| Compound | System | Functional | Remark | Result |
|---|---|---|---|---|
| perovskite SrHfO<sub>3</sub> with 2 Nb substituting for Hf and 1 Sr vacancy per 8 formula units | lowest-energy config. found, stress σ = 0, s.g. P1 | HSE06 on r²SCAN+rVV10 geometries | not checked against measurements | theoretical bandgap energy 4.73 eV |
| the gas-phase dissociative electron attachment e⁻ + RhH(PF3)3 → RhH(PF3)2 + PF3⁻ | - | B2GP-PLYP-D3(BJ)//ωB97X-D3(BJ) | not checked against measurements | thermodynamic energy threshold E<sub>thr</sub> at 0 K 2.22 eV |